First-principles data

At the HSE06 level, V_O–H complex near the a-SiO2/a-InGaZnO4 interface, model 2 (d_int = 1.7 Å (in a-SiO2, from interface #1)) (remark: one site in one model; the passivant doesn't stay bonded at the defect) shows a net spin moment, q = +2 of 1 μ_B, a length of the shortest bond formed by the H atom, with O, charge state +2 of 0.965 Å, a Q(H) from IAO analysis, charge state +2 of 0.40 e and a maximum on-site spin moment from Hirshfeld partitioning, on Si, charge state +2 of 0.68 μ_B.
At the LAK on r2SCAN geometries level, an In atom (neighbours O at 2.11, 2.15, 2.33 and 2.34 Å; nearest metal Ga at 2.95 Å; 1.94 Å from the defect) with the most spin in its sphere at an O vacancy (charge +1; the missing O was bonded to 1 In, 1 Ga and 2 Zn; nearest metals In at 1.9 Å, Zn at 2.3 Å, Zn at 2.4 Å, Ga at 2.7 Å and Zn at 3.6 Å) in low-density amorphous InGaZnO4 (5.24 g/cm³) (remark: not checked against measurements; a learned potential made the glass; the isotropic part lacks core polarization; this form is never the stable one in HSE06) shows an A_iso(¹¹⁵In) of 5711 MHz, a smallest-magnitude eigenvalue of the In-115 hyperfine matrix of 5621 MHz, a ¹¹⁵In A-tensor principal value (middle by absolute value) of 5631 MHz and a largest-magnitude eigenvalue of the In-115 hyperfine matrix of 5882 MHz.
According to rev-vdW-DF2, subsurface interstitial H under the Ir(111) surface (the most weakly bound atom of an adsorbed layer of 10.3 H atoms/nm² (6 per cell), with the others left on the surface, most stable site 2.15 to 4.3 Å deep) has a largest shift in a host atom's position caused by all hydrogen atoms in the cell of 0.07 Å and a host-lattice strain energy per cell due to all H atoms of 0.26 eV.
At the CCSD(T)//ωB97X-D3(BJ) level, the electron-impact fragmentation of BFBr gas into the cation BF⁺ and the atomic anion Br⁻ (remark: not checked against measurements) shows a thermochemical onset at 0 K of 9.77 eV.
At the PBE0-D3(BJ)//ωB97X-D3(BJ) level, the reactant complex of the gas-phase abstraction CuCl + SiH3 → Cu + SiH3Cl (doublet) (remark: not checked against measurements) shows a H(298 K) − ΣH(free reactants, 298 K) of -123.3 kJ/mol.
According to RPBE-D3//r2SCAN+rVV10, SiCl4 adsorbed on Si(100)-(2×1) with one NH2 and one H per dimer, all NH2 on the same side of the row (undissociated, 0.85 molecules/nm²) (remark: not checked against measurements) has an adsorption energy (negative if bound) of -0.29 eV.
According to LAK on r2SCAN geometries, an O atom (bonded to 2 In and 1 Ga; 3.09 Å from the defect) at interstitial H (charge -1; as a hydroxyl; nearest metals In at 2.6 Å, In at 2.7 Å, In at 2.8 Å, In at 2.9 Å and In at 3.1 Å) in amorphous In-Ga-O with In:Ga = 3:1 (remark: such values missed their lab check; a learned potential made the glass; it may ionize in a larger cell; metals trap two of the electrons, and in HSE06 such forms are almost never as stable as charge +1) has a C_Q(¹⁷O) of 4.32 MHz.
According to r2SCAN+rVV10, rock-salt MgO with 2 Be for Mg in 16 formula units (one quasi-random cell, (111) film at -1% biaxial strain, space group P1) (remark: not checked against measurements) has an elastic strain energy relative to the stress-free state of 4.3 meV per formula unit and an average in-plane normal stress (positive in tension) of -3.8 GPa.
At the PBEsol level, polar orthorhombic (Pca21) HfO2 with Al on 3.12% of the cation sites and F on 1.56% of the anion sites (stress-free, one quasi-random Hf31AlO63F cell, uniform polarization reversal with the polar and spacer layers swapping roles) (remark: not checked against measurements) shows a polarization reversal barrier of 76.5 meV per formula unit, an energy offset of the reversed-polarization state from the starting state, without dopant migration of 14.7 meV per formula unit and a P_s = ΔP/2 along the c axis of 50.6 μC cm⁻².
According to RPA@PBEsol//r2SCAN+rVV10, atomic H adsorbed on W(110), with half a layer of O in threefold hollows (2×1) (adsorbate surface density 0.88 × 10¹⁸ m⁻²) (remark: not checked against measurements) has an adsorption energy (negative if bound) of -2.76 eV.
According to PBEsol, the Ca adatom on Ca-terminated C15 Al2Ca(311) (ideal cut, lowest-energy termination) (remark: not checked against measurements; this ideal face wouldn't be stable in equilibrium) has a ΔE_f^eff vs. stoichiometric bulk at 300 °C of 0.11 eV.
At the r2SCAN+rVV10 level, the reaction O-SiMe2(NMe2)* + H2O + H2O → O-SiMe2(OH)* + HNMe2 + H2O (co-reactant's ligand exchange; following O-H* + SiMe2(NMe2)2 → O-SiMe2(NMe2)* + HNMe2; the grafted Si is bonded to one O of the surface) on α-cristobalite SiO2(101) surface with a single-silanol density of 4.9 nm⁻² (periodic surface cell, 1.63 nm²) shows a ΔZPE‡ (transition state minus adsorbed state) of 0.02 eV, a ΔZPE of the transition state relative to the separated reactants of 0.24 eV, a zero-point correction to the co-adsorption energy of both molecules before reaction of 0.22 eV and a ZPE(separated products) − ZPE(separated reactants) of 0.15 eV.
According to r2SCAN+rVV10 with HSE06 band edges, a substitutional zirconium impurity at the germanium site in alpha-GeTe [No. 160] (growth conditions chosen to minimise the dopant's formation energy, chemical potentials of -3.28 eV (Zr) and 0 eV (Ge) referenced to the elements) (remark: not checked against measurements) has a formation energy at the VBM for charge state +2 of 1.53 eV, a formation energy at the VBM for charge state 0 of 2.58 eV and a formation energy ΔE_f with the Fermi level at the center of the bandgap of 2.25 eV.
According to r2SCAN+rVV10, (N + F)-doped rutile TiO2 (16-f.u. cell, O sites substituted with 1 N and 1 F) (lowest arrangement found, stress-free, space group Fmm2, the ideal rutile cell's axes a ≤ b) (remark: not checked against measurements; functionals disagree on how polar it is; undoped rutile TiO2 comes out much too soft; includes local shifts around the defects) has an average polar shift of Ti in the a direction of 0.008 Å, an average Ti polar off-centering along b of 0.008 Å and a polar displacement parallel to c averaged over titanium sites of 0.000 Å.
At the PBEsol level, Al-doped m-HfO2 (P21/c), 6.25 cat% Al, with 1.56% compensating O vacancies (in-plane cell vectors of the polar phase's (001) plane scaled by -2% biaxial strain, own orientation of lowest energy, one special quasi-random Hf30Al2O63 cell) (remark: not checked against measurements) shows a smallest pseudocubic lattice constant of 4.898 Å, a second-longest pseudocubic lattice parameter of 5.114 Å and a pseudocubic long-axis length of 5.328 Å.
According to optB88-vdW//rev-vdW-DF2, CH3N adsorbed on Si-terminated C54-TiSi2(111) (remark: the same calculation in rev-vdW-DF2 missed its lab check) has an energy of formation from CH4(g), NH3(g) and H2(g) of 0.21 eV.
According to rev-vdW-DF2, one S atom replacing one Si atom 1.9 Å under the Si-terminated (10-12) face of TaSi2 (remark: this method missed its lab check on pure metals) has a reaction energy for substituting S for Si, consuming H2S(g) and releasing H2(g) and Si(s) of 0.08 eV and a segregation energy E_seg with respect to the same type of site at a depth of 4.2 Å (negative if this site is favoured) of -0.42 eV.
According to transition-state theory on ωB97M-V//r2SCAN+rVV10, SnCl4 adsorbed on amorphous HfO2 surface with an OH density of 6.7 nm⁻² (surface cell area 1.19 nm², p = 10 Pa) (remark: not checked against measurements; one patch of a glass that a learned potential made) has a log10 of the equilibrium fractional coverage by the intact molecule at 250 °C, ignoring reactions of 0.0.
According to PBE0-D3(BJ)//ωB97X-D3(BJ), the gas-phase proton-transfer reaction AlCl3 + HCOOH → Al(HCOO)Cl2 + HCl has an enthalpy of reaction at 298 K of -49.8 kJ/mol.
According to B2GP-PLYP-D3(BJ)//ωB97X-D3(BJ), the electron-impact fragmentation of ReO3(OH) gas into the cation ReO2(OH)⁺ and the atomic anion O⁻ (remark: not checked against measurements) has a thermochemical onset at 0 K of 14.09 eV.
According to rev-vdW-DF2, CH3NCH* → CH3NC* + H* on the Al-terminated RuAl(100) surface (remark: not checked against measurements) has a reaction energy at infinite separation of the adsorbed species of 0.71 eV.
At the HSE06 on r2SCAN geometries level, an O atom (bonded to 2 In and 2 Zn at 2.02 to 2.19 Å) in amorphous oxide with a metal composition of In:Ga:Zn = 5:1:6 (pristine structure from quench run 1) (remark: such values missed their lab check; a learned potential made the glass) shows a C_Q(¹⁷O) of 2.44 MHz.
According to PBE0-D3(BJ)//ωB97X-D3(BJ), the gas-phase dissociative ionization e⁻ + SO2Br → SO2 + Br⁺ + 2 e⁻ (remark: not checked against measurements) has a thermochemical onset at 0 K of 12.07 eV.
According to r2SCAN, the complex formed by a substitutional phosphorus impurity at the silicon site and a substitutional carbon impurity at the silicon site in beta-Si3N4 [No. 176] (charge +1, Cs symmetry, local vibrational mode: the highest of 5, mainly a stretch of N-C) has a mode kinetic energy fraction on the defect C of 0.52, a fractional contribution to the kinetic energy of the mode from one nitrogen atom located 1.38 Å from the defect carbon of 0.20, a fractional contribution to the kinetic energy of the mode from one nitrogen atom located 1.54 Å from the defect phosphorus of 0.11, a mode kinetic energy fraction on the defect P of 0.02, a mode kinetic energy fraction on N at 1.41 Å from the defect C atom (higher value of 2 such neighbors) of 0.02 and a kinetic energy distribution (KED) fraction for the more weakly contributing of 2 N atoms located 1.41 Å from the defect C of 0.02.
According to ωB97M-V//ωB97X-D3(BJ), the gas-phase dissociation TiCl(NMe2)⁻ → Ti(NMe2)⁻ + Cl (remark: not checked against measurements; a ground state's spin is unsure) has a ΔE_diss(0 K) of 5.16 eV.
At the harmonic transition-state theory on r2SCAN+rVV10//rev-vdW-DF2 level, the SiIOH_ads → SiOH_ads + I_ads step on the Ru/Si-terminated surface of CsCl-type RuSi(110) (remark: the same calculation in rev-vdW-DF2 missed its lab check on barriers) shows a base-10 logarithm of the forward reaction rate constant in s⁻¹ at 200 °C of 11.7, a base-10 logarithm of the forward reaction rate constant in s⁻¹ at 300 °C of 11.8, a base-10 logarithm of the forward reaction rate constant in s⁻¹ at 400 °C of 11.9 and a base-10 logarithm of the per-site reverse rate constant in s⁻¹ at 300 °C and unit coverages of 7.4.
At the ωB97M-V//ωB97X-D3(BJ) level, the product complex of the gas-phase ligand exchange Mo(N(CH3)2)4 + SiH2Cl2 → Mo(N(CH3)2)3Cl + SiH2ClN(CH3)2 (multiplicity: singlet) (remark: not checked against measurements) shows a H(298 K) − ΣH(free reactants, 298 K) of -84.0 kJ/mol.
According to r2SCAN, the complex formed by a substitutional tantalum impurity at the tungsten site and a substitutional nitrogen impurity at the selenium site in 2H-WSe2 (2H polytype, at the measured lattice, charge -1, Cs symmetry, local vibrational mode: the highest of 4) has a Δω_harm (¹⁴N → ¹⁵N at the defect N) of -19.6 cm^-1.
According to r2SCAN-D4//ωB97X-D3(BJ), the reactant complex of the gas-phase silylation RhCl(CO)2 + SiHCl3 → Rh(SiCl3)(CO)2 + HCl (singlet) (remark: not checked against measurements) has a H(298 K) − ΣH(free reactants, 298 K) of -57.1 kJ/mol.
At the RPBE//r2SCAN+rVV10 level, the reaction Al(C2H5)* + F* + Zn(C2H5)2(g) → Al(C2H5)2* + ZnF(C2H5)(g) at a top Al atom (originally bonded to 3 F and 3 O) on fluorinated α-Al2O3(0001), with 10.2 F per nm² (in a rebuilt form of the surface, 1.37 nm² cell) (remark: not checked against measurements; a state may be metastable; the starting site has a lower form; the surface has many rebuilt forms, and lower ones may exist) shows a reaction energy of ligand uptake of 1.80 eV.
At the rev-vdW-DF2 level, CH3NH adsorbed on Si-terminated tetragonal WSi2(112) shows a net atoms-in-molecules (AIM) charge of the adsorbate of -0.73 e, a Δφ on adsorption at 1.24 nm² per adsorbate of -0.39 eV and a top harmonic vibrational frequency of the adsorbed species of 3459 cm^-1.
According to RPBE//rev-vdW-DF2, the bond scission of adsorbed CH3CHC(O)CCHC that gives CH2CHC(O)CCHC* and H* on molybdenum (110) has an energy barrier for the surface reaction from the adsorbed initial state of 0.43 eV.